Ti5C2N3 [I4/mmm], -3% uniaxial strain along [001]
functional: GFN1-xTB (tight binding)
total energy per atom referenced to zero strain: 9.147 meV/atom
tension-positive uniaxial stress: -10.80 GPa

MnFeNi6 [P4/mmm], -2.25% biaxial strain in the (110) plane
functional: GGA-PBEsol
remark: doubtful
total energy per atom referenced to zero strain: 15.34 meV/atom